## t-ZrO2
HSE06@PBE results
calculated band gap: 6.06 eV
experiment: band gap = 5.8 eV (tetragonal)

## cubic Rb2HfI6
HSEsol results
calculated band gap: 3.04 eV

## (11-20)-oriented trigonal B2AlP2As surface (P3m1), 7.0 Å film
r2SCAN+D3(BJ) results
calculated band gap: 1.02 eV

## rhombohedral cadmium zirconium oxide CdZrO3 (R32)
HSE06 results
calculated band gap: 3.90 eV

## trigonal Na2TeO3 (P321)
PBE results
calculated band gap: 3.04 eV

## tetragonal hafnium zirconium titanium oxide HfZr2TiO8 (I-4)
LDA results
calculated band gap: 3.41 eV

## (100)-oriented monoclinic Ga2O3 surface, 6.0 Å film
HSE06@PBE results
calculated band gap: 3.92 eV
experiment: bulk Ga2O3 (β, C2/m): optical gap = 4.7 eV (single crystal, (100) face, UV transmission)

## monoclinic hafnium zirconium selenide Hf2ZrSe6 (C2/m), two-dimensional structure, 2 layers
PBE0@PBE results
calculated band gap: 1.81 eV

## BAlN2, (11-20)-cut slab, about 9 Å thick (on the ordered crystal's own axes), with Sb for the outermost Al
PBE0@PBE results
calculated band gap: 4.97 eV

## (11-20)-oriented rhombohedral cesium rubidium hydride CsRbH2 surface (R-3m), 11.0 Å film
HSE06@PBE results
calculated band gap: 2.95 eV

## zinc-blende SiGe (F-43m)
HSEsol results
calculated band gap: 1.04 eV
experiment: Si0.5Ge0.5 (alloy, amorphous): optical gap = 1.43 eV (film, hydrogenated a-Si,Ge:H, about 50 at.% Ge, magnetron sputtered, Tauc plot)

## (11-20)-oriented trigonal Ga2AlPAs2 surface (P3m1), 6.0 Å film
PBE results
calculated band gap: 0.42 eV